r2SCAN+rVV10 gives (cyclopentadienyl)tris(dimethylamido)hafnium adsorbed on a full inhibitor layer of benzotriazole (bound by benzotriazole + OH* → C6H4N3* + H2O; 4.2 per nm²) on amorphous HfO2 film surface with an areal OH density of 6.7/nm² (1.19 nm² surface unit cell) (remark: not checked against measurements; one patch of a glass that a learned potential made) an adsorption energy for molecular (undissociated) adsorption, negative if favorable of -0.95 eV.